DFT results

| compound | space group | theory | mass per unit volume [g/cc] | mean nearest-neighbour distance [Å] | a [Å] | cell parameter along the c axis [Å] | ⟨dNN⟩ (Rb site, 20-fold coordination) [Å] |
|---|---|---|---|---|---|---|---|
| Sn2LaRbO6 | I-42m, no. 121 | DFT (PBEsol) | 6.866 | 2.182 | 5.696 | 8.317 | 3.153 |